Simulation summary

With DD-PBE0 on HSE06 geometries, we obtain for a defect pair of substitutional Al on the Ge site and H in an interstitial position in quartz-type germanium oxide (charge +1, spin 1/2, about C1 symmetry, nucleus: O with 1 Al at 1.70 Å and 1 Ge at 1.73 Å, 2.7 Å from the atom with the most spin) (remark: HSE06, which gave the structure, may spread the hole too far) a ¹⁷O isotropic hyperfine coupling constant of -14.3 MHz, a uniaxial hyperfine constant b of the oxygen-17 nucleus (A∥ = a + 2b) of -13.2 MHz, a ¹⁷O quadrupolar coupling constant CQ of -5.71 MHz and an integrated spin magnetization in the atom's Voronoi volume of 0.074 electrons.
With PBEsol on HSE06 geometries, we obtain for a defect pair of substitutional Si on the Zr site and an O vacancy defect in m-zirconium oxide (charge +1, spin 1/2, on the O site with 3 Zr at a mean 2.09 Å, about C1 symmetry, nucleus: O with 3 Zr at 2.05 to 2.13 Å, 3.49 Å from the atom with the most spin) (remark: this charge is never the stable one) a ¹⁷O isotropic hyperfine coupling constant of -7.48 MHz, a uniaxial hyperfine constant b of the oxygen-17 nucleus (A∥ = a + 2b) of -2.90 MHz, a ¹⁷O quadrupolar coupling constant CQ of 0.75 MHz and an integrated spin magnetization in the atom's Voronoi volume of 0.048 electrons.
With HSE06, we obtain for a defect pair of substitutional Si on the Hf site and substitutional W on the Hf site in monoclinic hafnium dioxide in P21/c (charge +1, spin 1/2, about C1 symmetry, nucleus: O with 1 W at 1.99 Å and 2 Hf at 2.10 to 2.14 Å, 1.99 Å from the atom with the most spin) a ¹⁷O isotropic hyperfine coupling constant of 1.92 MHz, a uniaxial hyperfine constant b of the oxygen-17 nucleus (A∥ = a + 2b) of -5.96 MHz, a ¹⁷O quadrupolar coupling constant CQ of -2.73 MHz, a nuclear quadrupole coupling asymmetry η of 0.58, an integrated spin magnetization in the atom's Voronoi volume of 0.043 electrons and a spin-up minus spin-down p occupation in the atom's PAW sphere of 0.014 electrons.
With DD-PBE0 on HSE06 geometries, we obtain for Ca on Ga's site next to Li on Ga's site in β-Ga2O3 in C2/m (charge 0, spin 1/2, on the Ga site with 4 O at a mean 1.84 Å and the Ga site with 6 O at a mean 2.00 Å, about C1 symmetry, nucleus: O with 1 O at 1.31 Å, 1 Ga at 2.18 Å and 1 Ca at 2.43 Å, with the most spin) a ¹⁷O isotropic hyperfine coupling constant of -51.2 MHz, a uniaxial hyperfine constant b of the oxygen-17 nucleus (A∥ = a + 2b) of -94.0 MHz, a ¹⁷O quadrupolar coupling constant CQ of 15.5 MHz and an integrated spin magnetization in the atom's Voronoi volume of 0.536 electrons.
With DD-PBE0 on HSE06 geometries, we obtain for a defect pair of substitutional Al on the Hf site and substitutional La on the Hf site in HZO in Pc (polar orthorhombic phase, Hf and Zr in alternate (001) planes, charge -1, spin 1/2, about C1 symmetry, nucleus: O with 1 Al at 1.88 Å, 1 Zr at 2.28 Å and 1 La at 2.60 Å, with the most spin) (remark: this charge is never the stable one) a ¹⁷O isotropic hyperfine coupling constant of -54.0 MHz, a uniaxial hyperfine constant b of the oxygen-17 nucleus (A∥ = a + 2b) of -94.6 MHz, a ¹⁷O quadrupolar coupling constant CQ of -9.61 MHz and an integrated spin magnetization in the atom's Voronoi volume of 0.607 electrons.
Calculations on substitutional Sc on the Al site in sapphire (aluminium oxide) (charge -1, spin 1/2, about C1 symmetry, nucleus: O with 3 Al at 1.81 to 1.95 Å and 1 Sc at 2.19 Å, 2.19 Å from the atom with the most spin, the 3rd highest in isotropic coupling's size of 3 such) with DD-PBE0 on HSE06 geometries yield a ¹⁷O isotropic hyperfine coupling constant of -4.64 MHz, a uniaxial hyperfine constant b of the oxygen-17 nucleus (A∥ = a + 2b) of -1.47 MHz, a ¹⁷O quadrupolar coupling constant CQ of 2.97 MHz and an integrated spin magnetization in the atom's Voronoi volume of 0.018 electrons.
Calculations on substitutional Sb on the Y site in cubic yttrium(III) oxide in Ia-3 (charge +1, spin 1/2, on the Y site with 6 O at a mean 2.28 Å, about C3 symmetry, nucleus: O with 1 Sb at 2.12 Å and 3 Y at 2.32 to 2.40 Å, 2.12 Å from the atom with the most spin, mean of 3 alike) with r2SCAN on HSE06 geometries (remark: this charge is never the stable one; in a test radical the isotropic part was over 25% off the all-electron value) yield a ¹⁷O isotropic hyperfine coupling constant of -53.3 MHz and a uniaxial hyperfine constant b of the oxygen-17 nucleus (A∥ = a + 2b) of -12.0 MHz.
With HSE06, we obtain for a defect pair of substitutional S on the O site and the O self-interstitial in low quartz (silicon dioxide) (charge -1, spin 1/2, about C1 symmetry, nucleus: O with 2 Si at 1.61 to 1.62 Å, 2.8 Å from the atom with the most spin) (remark: this charge is never the stable one) a ¹⁷O isotropic hyperfine coupling constant of -5.87 MHz, a uniaxial hyperfine constant b of the oxygen-17 nucleus (A∥ = a + 2b) of -2.53 MHz, a ¹⁷O quadrupolar coupling constant CQ of -6.04 MHz, a nuclear quadrupole coupling asymmetry η of 0.16, an integrated spin magnetization in the atom's Voronoi volume of 0.018 electrons and an integrated s spin density inside the atomic PAW sphere of 0.001 electrons.
With r2SCAN on HSE06 geometries, we obtain for F on O's site next to Ti on Hf's site in HfSiO4 in I41/amd (charge 0, spin 1/2, about Cs symmetry, nucleus: O with 1 Si at 1.62 Å, 1 Ti at 2.01 Å and 1 Hf at 2.21 Å, 2.01 Å from the atom with the most spin) (remark: in a test radical the isotropic part was over 25% off the all-electron value) a ¹⁷O isotropic hyperfine coupling constant of 3.57 MHz and a uniaxial hyperfine constant b of the oxygen-17 nucleus (A∥ = a + 2b) of -1.53 MHz.
Calculations on a defect pair of substitutional In on the Sn site and substitutional N on the O site in rutile stannic oxide (charge +3, spin 1/2, about C1 symmetry, nucleus: O with 1 N at 1.34 Å and 2 Sn at 2.16 to 2.35 Å, 1.34 Å from the atom with the most spin) with HSE06 yield a ¹⁷O isotropic hyperfine coupling constant of -25.1 MHz, a uniaxial hyperfine constant b of the oxygen-17 nucleus (A∥ = a + 2b) of -36.8 MHz, a ¹⁷O quadrupolar coupling constant CQ of -11.3 MHz, a nuclear quadrupole coupling asymmetry η of 0.30, an integrated spin magnetization in the atom's Voronoi volume of 0.203 electrons and an integrated s spin density inside the atomic PAW sphere of 0.004 electrons.
With HSE06, we obtain for a defect pair of substitutional B on the Mg site and substitutional Ga on the Mg site in magnesia in Fm-3m (charge +1, spin 1/2, about Cs symmetry, nucleus: O with 6 Mg at 2.09 to 2.12 Å, 2.99 Å from the atom with the most spin) (remark: this charge is never the stable one) a ¹⁷O isotropic hyperfine coupling constant of -7.59 MHz, a uniaxial hyperfine constant b of the oxygen-17 nucleus (A∥ = a + 2b) of -0.36 MHz, a ¹⁷O quadrupolar coupling constant CQ of 0.45 MHz, a nuclear quadrupole coupling asymmetry η of 0.07, an integrated spin magnetization in the atom's Voronoi volume of 0.002 electrons and an integrated s spin density inside the atomic PAW sphere of 0.001 electrons.
With DD-PBE0 on HSE06 geometries, we obtain for a defect pair of substitutional Mg on the Ti site and H in an interstitial position in anatase titania (charge 0, spin 1/2, about Cs symmetry, nucleus: O with 2 Ti at 2.06 Å and 1 Mg at 2.18 Å, with the most spin) (remark: this charge is never the stable one) a ¹⁷O isotropic hyperfine coupling constant of -41.8 MHz, a uniaxial hyperfine constant b of the oxygen-17 nucleus (A∥ = a + 2b) of -126 MHz, a ¹⁷O quadrupolar coupling constant CQ of -14.2 MHz and an integrated spin magnetization in the atom's Voronoi volume of 0.860 electrons.